{"compound": "SnSi4C5", "space_group": "R3m", "system": "uniaxial strain ∥ [0001]: -0.8%", "method": "DFT-PBE", "electron effective mass [electron masses]": 0.34}
{"compound": "TaBiBa2O6", "space_group": "Amm2", "system": "at the lattice parameters of Pb2BiTaO6", "method": "DFT (r2SCAN)", "electron effective mass [electron masses]": 1.14}
{"compound": "rhombohedral KNbO3", "space_group": "R3m", "system": "+1% uniaxial strain along [11-20], other dimensions held", "method": "DFT (r2SCAN)", "electron effective mass [electron masses]": 0.90}
{"compound": "rutile titanium dioxide", "space_group": "P42/mnm", "method": "DFT-PBE", "remark": "doubtful", "electron effective mass [electron masses]": 0.87, "measured": "TiO2 (anatase, I41/amd): electron mass 1 m_e (single crystal)"}
{"compound": "β-quartz silica", "system": "uniaxial strain ∥ [1-100]: -4.5%", "method": "DFT-PBEsol", "electron effective mass [electron masses]": 0.52, "measured": "SiO2 (amorphous): electron mass 0.5 m_e (film, tunnelling effective mass, thermally grown thin oxide, Fowler-Nordheim tunnelling)"}
{"compound": "Cs2TeSe2", "space_group": "Cmc21", "system": "uniaxial strain ∥ [010]: -0.8%", "method": "GLLB-SC", "electron effective mass [electron masses]": 0.50}
{"compound": "NaLaTi2S6", "space_group": "Amm2", "method": "DFT-PBE", "remark": "doubtful: the gap is so narrow that the bands may be inverted", "electron effective mass [electron masses]": 0.70}
{"compound": "BeMgSe2", "space_group": "P63mc", "method": "PBEsol+D3(BJ)", "electron effective mass [electron masses]": 0.20}